Simulation summary

monoclinic Hf₆TaC₇ [#12], substitutional boron impurity at the carbon site (site 3 of 4), 14.3% B substitution / GGA-PBE / D(E) averaged from about 0.4 eV below to about 0.4 eV above E_F 0.177 states/eV per atom
monoclinic platinum diselenide [#12] / vdW-DF2 / D(E) averaged from about 0.4 eV below to about 0.4 eV above E_F 0.244 states/eV per atom